* wurtzite AlN [P63mc], Ge on Al's site next to O on N's site, charge -2, Cs symmetry: PBEsol at r2SCAN's lattice O–Al separation averaged over 3 neighbours of the defect's oxygen atom (72-site supercell, single-k-point sampling) 1.809 Å
* reactant complex of the gas-phase abstraction Ru(C6H6)(chd) + NH2 → Ru(cyclo[CH2CHCHCHCHCH])(C6H6) + NH3, doublet; chd: 1,3-cyclohexadiene: ωB97X-D3(BJ) entropy minus the summed entropies of the isolated reactants, all at 1 bar and 298 K -121.9 J/(mol K), Σq_Hirshfeld (atoms of reactant 1) 0.01 e, net spin population on the first reactant fragment 0.01
* the aqueous cleavage of the Si-C bond of SiF3-CH2SiH3 (a cluster model of SiC or SiCO) by F⁻, 3 further explicit waters, etchant at 1 mol/L, associative path: PBE0-D3(BJ)/SMD//B3LYP-D4 (remark: this method missed its lab check) effective activation Gibbs energy at 25 °C (maximum rise above the lowest preceding minimum, reactants included) 116.0 kJ/mol, log10 k (Eyring, per bond, k in s⁻¹, 25 °C, 1 M etchant) -7.5
* bimolecular gas-phase abstraction step SiCl3 + AlF3 → SiCl3F + AlF2: transition-state theory with Eckart tunneling on r2SCAN-D4//ωB97X-D3(BJ) (remark: a lower saddle may exist) log10(k∞/cm³ molecule⁻¹ s⁻¹) at 100 °C -15.9, log10(k∞/cm³ molecule⁻¹ s⁻¹) at 200 °C -15.6, log10(k∞/cm³ molecule⁻¹ s⁻¹) at 300 °C -15.4, log10(k∞/cm³ molecule⁻¹ s⁻¹) at 400 °C -15.3
* [Si(C2H2O3)(OH)2(H2O)](aq), trigonal bipyramidal, singlet, ligand bound by 1 alcohol O and 1 carboxyl O; ligand, in any protonation state: glycolate: ωB97M-V/SMD//B3LYP-D4 with no outer waters HOMO level -10.445 eV, LUMO level (possibly a diffuse orbital) 0.641 eV, ΔE_solv (continuum model) -119.1 kJ/mol, total dipole μ_tot 11.59 D
* single Cu adatom on one layer of pseudomorphic Ti on Ta(110): DFT-PBEsol (remark: the added element's arrangement is assumed) shortest distance to an Ti atom at the transition state of the lowest-barrier hop 2.44 Å, height h at the TS of the most favorable hop, above the top atom of the clean surface 1.89 Å, Bader charge at the saddle point of the lowest-barrier hop -0.72 e, absolute Hirshfeld spin moment of the adatom at the saddle point of the easiest hop 0.05 μ_B
* amorphous In-Ga-Zn oxide (In:Ga:Zn = 5:1:3), O atom (bonded to 1 In, 1 Ga and 2 Zn; 2.56 Å from the defect) at an O vacancy (charge 0; the missing O was bonded to 3 In and 1 Ga; nearest metals In at 2.0 Å, In at 2.1 Å, In at 2.3 Å, Ga at 2.6 Å and In at 3.5 Å): LAK on r2SCAN geometries (remark: such values missed their lab check; a learned potential made the glass; it may ionize in a larger cell) ¹⁷O quadrupole coupling constant (C_Q) 3.48 MHz
* N on O's site in amorphous In-Ga-Zn oxide (In:Ga:Zn = 1:2:1), at an O site originally bonded to Ga at 1.82 Å, Ga at 1.90 Å, In at 2.20 Å: HSE06 (relaxed in HSE06) (remark: a learned potential made the glass; not checked against measurements, and a related check on crystals missed; one site in one model) charge-state transition level (+1/0) under the CBM 0.99 eV, charge-state transition level (0/-1) under the CBM 1.10 eV, charge-state transition level (+1/-1) referenced to the VBM 1.77 eV, charge-state transition level (+1/0) referenced to the VBM 1.83 eV, charge-state transition level (0/-1) referenced to the VBM 1.72 eV
* In at the [1-10] Σ11 (332) symmetric tilt grain boundary in bcc Mo, Mo-site substitution, d = 2.5 Å from the GB plane, GB area per solute 0.93 nm²: DFT-r2SCAN (remark: this method missed its lab check) segregation energy relative to a substitutional site in bulk Mo (negative = favorable segregation) -0.66 eV
* reaction Al(CH2CHCH2)(N(CH3)2)2* → Al(CH2CHCH2)(N(CH3)2)* + N(CH3)2* on Al/Co-terminated CoAl(110): rev-vdW-DF2 Al-N bond length in the transition state (breaking bond) 2.44 Å, TS imaginary mode frequency with a frozen slab (absolute value) 163 cm-1, net Bader charge of the adsorbate at the transition state -0.30 e, ZPE correction to Ea,fwd -0.02 eV
* Ru(0001) with adsorbed CO and no other surface species or termination layer, intact molecule, surface coverage 0.99 nm^-2: vdW-DF2 (remark: the same calculation in r2SCAN+rVV10 missed its lab check) E_slab+ads − E_slab − E_ads,free -1.57 eV
* the gas-phase dissociative electron attachment e⁻ + TaF2Cl3 → TaF2Cl2⁻ + Cl: B2GP-PLYP-D3(BJ)//ωB97X-D3(BJ) (remark: not checked against measurements) thermochemical onset at 0 K 2.12 eV
* β-N4Si3, Va_Si–Va_N, N site with 3 Si ligands, mean bond length 1.73 Å, net spin moment 0 μB when the charge is -1 and 1 μB when it is -2, metastable geometry at charge -1: DFT-HSE06 (remark: a lower electronic state was found; one charge is never the lowest (negative U); such values missed their lab check) relaxation energy in charge state -1, from the equilibrium geometry of charge state -2 0.41 eV, Huang–Rhys factor on the q = -1 potential energy surface, starting from the q = -2 structure 5.1, ħω_eff, charge state q = -1, along the -1/-2 configuration coordinate 56 meV, relaxation energy in charge state -2, from the equilibrium geometry of charge state -1 0.45 eV, Huang–Rhys factor on the q = -2 potential energy surface, starting from the q = -1 structure 5.3, ħω_eff, charge state q = -2, along the -1/-2 configuration coordinate 66 meV
* short-circuited CoAl(110)/wurtzite AlN(0001)/CoAl(110) capacitor, 8 cation layers in the film, CoAl (CsCl prototype) strained to the film's in-plane lattice, sharp-interface monodomain model, layers indexed from tail to head of P: r2SCAN+rVV10 (remark: not checked against measurements) out-of-plane polar cation–anion displacement in cation layer 1 0.59 Å, out-of-plane polar cation–anion displacement in cation layer 2 0.59 Å, out-of-plane polar cation–anion displacement in cation layer 3 0.60 Å, out-of-plane polar cation–anion displacement in cation layer 4 0.60 Å, out-of-plane polar cation–anion displacement in cation layer 5 0.60 Å, out-of-plane polar cation–anion displacement in cation layer 6 0.60 Å
* gas-phase dissociation AlMe3(NMe3) → AlMe2(NMe3) + CH3: B2GP-PLYP-D3(BJ)//ωB97X-D3(BJ) (remark: not checked against measurements) D_0 3.63 eV
* MFM capacitor at 0 V (ferroelectric: tetragonal P4mm BaTiO3 (001), both electrodes: Ir (001)), 17 cation planes thick, ending in BaO, fcc Ir strained to fit the film, abrupt single-domain model: TASK on r2SCAN+rVV10 geometries (remark: the same calculation in r2SCAN+rVV10 missed its lab check; carriers spilled into the film in r2SCAN+rVV10, so barriers and fields reflect a pinned band edge, not the interface; includes any change in the interface's bonding) n-type SBH difference between polarization states (away from minus toward the electrode) -1.25 eV
* gas-phase oxidative addition WCp2 + H2 → WH2Cp2: PW6B95-D3(BJ)//ωB97X-D3(BJ) (remark: the same calculation in ωB97M-V missed its lab check on transition metals' reaction enthalpies; strong spin-orbit coupling is left out) ΔH of reaction at 298 K -169.9 kJ/mol
* zinc-blende GaAs [F-43m], Si on Ga's site next to a vacancy of As, net spin 0 μB at charge 0 and 1 μB at charge -1: r2SCAN + one-dimensional multiphonon theory with HSE06 coupling (remark: the same atoms are lower as another defect; one vibration describes it poorly; such values missed their lab check badly, and real capture can be far faster) direct multiphonon electron capture cross-section at 300 K, charge state 0 1.1e-16 cm²
* bare tungsten(110), reaction Mo(C6H6)2 → Mo(C6H6)* + C6H6* at a full inhibitor layer of butanethiol (bound by BuSH → C4H9* + S* + ½ H2; 2.7 per nm²), lateral cell area: 1.48 nm²: r2SCAN+rVV10 (remark: not checked against measurements; a structure isn't fully relaxed; from a constrained structure, not a true saddle; the inhibitors move aside, over an unknown barrier) transition-state energy relative to the separated reactants 1.31 eV, ΔETS = ETS(with inhibitor) − ETS(without inhibitor), best site on each surface 5.01 eV
* the aqueous oxidation of the Si-H bond of Si(OSiH3)2(SiH3)-H (a cluster model of silicon's native oxide) by H2O2, 3 further explicit waters, etchant at 1 mol/L, multistep oxidation: ωB97M-V/C-PCM//B3LYP-D4 (remark: this method missed its lab check; in ωB97M-V/SMD it lies below a neighboring minimum, so is no barrier from that side) Gibbs energy of activation for TS1 measured from the separated reactants (Si-O formation and H transfer, 25 °C) 67.4 kJ/mol
* diamond cubic Si [Fd-3m], H_i–Au_Si, spin-1/2 center with charge -1 and roughly C1 symmetry: r2SCAN on HSE06 geometries net unpaired spin on all gold atoms combined 0.15 electrons, net unpaired spin on all hydrogen atoms combined 0.02 electrons, net unpaired spin on all silicon atoms combined 0.83 electrons
* wurtzite AlN with Ca on 8.33% of the cation sites and Zr on 8.33% of the cation sites, stress-free, one quasi-random Al40Ca4Zr4N48 cell, lowest unconstrained path found for polarization reversal in 48 formula units: HSE06 on r2SCAN+rVV10 geometries (remark: not checked against measurements) ferroelectric switching barrier 67.7 meV per formula unit
* gas-phase dissociation PHMe2 → PHMe + CH3: r2SCAN-D4//ωB97X-D3(BJ) (remark: not checked against measurements) D_0 2.79 eV
* RhAl [Pm-3m], free-standing 1.05 nm thick (110) film, 5 atomic layers, with 8 Cl atoms/nm² adsorbed in an ordered layer on the top face: DFT-r2SCAN Cl height above the topmost atom of the film 1.77 Å, closest contact distance from adsorbed chlorine to any aluminum atom 2.44 Å, closest contact distance from adsorbed chlorine to any rhodium atom 2.50 Å, shortest distance from adsorbed Cl to Cl 2.98 Å
* Σ27 (552)[1-10] symmetric tilt grain boundary in bcc Nb: RPBE (remark: not checked against measurements) work of separation per unit area 3.12 J/m²
* low-density non-crystalline InGaZnO4 (mass density 5.53 g/cm³), O atom (neighbours Ga at 1.83 Å (which has 5 O), In at 2.11 Å (6 O), In at 2.13 Å (5 O)), undefected host, quenched structure no. 2: DFT-r2SCAN (remark: not checked against measurements; a learned potential made the glass) initial-state O 1s core-level binding energy shift relative to the O average in the defect-free film -0.45 eV
* amorphous phase of In-Ga-Zn-O with 4:1:1 cation stoichiometry, In atom (bonded to 6 O; to 5 O without the defect; 2.72 Å from the defect) at an O vacancy (charge +2; the missing O was bonded to 4 In; nearest metals In at 2.2 Å, In at 2.2 Å, In at 2.7 Å, In at 3.4 Å and In at 3.7 Å): LAK on r2SCAN geometries (remark: such values missed their lab check, which had only other elements; a learned potential made the glass; includes a lasting rearrangement of the glass; the sign means little, as η is near 1) nuclear quadrupole interaction constant C_Q(¹¹⁵In) 325 MHz
* AlCu [C2/m], Ru_Al center, Al(4i) site with dNN = 2.43 Å (to Cu), cell angle β = 125°: DFT-r2SCAN (remark: not checked against measurements) formation energy relative to the most stable Ru site in the extreme Cu-rich limit, where a native defect has zero formation energy 1.77 eV, formation energy relative to the most stable Ru site in the extreme Al-rich limit, where a native defect has zero formation energy 2.68 eV, ΔEf relative to the most stable Ru site (midpoint chemical potentials) 2.22 eV
* polar orthorhombic (Pca21) Hf0.5Zr0.5O2 with Dy on 12.5% of the cation sites and compensating vacancies on 3.12% of the O sites, stress-free, one quasi-random Hf14Zr14Dy4O62 cell: DFT (LDA) (remark: not checked against measurements) bulk modulus (Voigt–Reuss–Hill average) 223 GPa, shear modulus G (VRH) 90 GPa
* a 6-atom W cluster on α-cristobalite SiO2(101) with 4.9 Cl per nm², lowest form found, unreacted with the surface: HSE06+D3(BJ)//r2SCAN+rVV10 (remark: the same calculation in r2SCAN+rVV10 missed its lab check; rests on an intact structure that is metastable against reacting with the surface) Eb = [n E_adatom/slab − E_cluster/slab − (n − 1) E_slab]/n 3.82 eV, Eb = (E_slab + n E_atom − E_cluster/slab)/n 4.28 eV, fragmentation energy, N → 4 + 2 atoms, both fragments adsorbed 6.81 eV
* gaseous Zn(O2CH), name: (formato)zinc: ωB97M-V without VV10//ωB97X-D3(BJ) magnitude of the dipole moment 0.53 D
* adsorbate-free Cu(111), reaction MoOCl4 → MoOCl3* + Cl* (dissociative adsorption), 0.88 nm² slab cell: r2SCAN+rVV10 (remark: the saddle covers only a later part of the step) d(Mo–Cl) at the TS (bond cleaved) 3.08 Å, lower-bound estimate of the transition structure's imaginary frequency 48 cm-1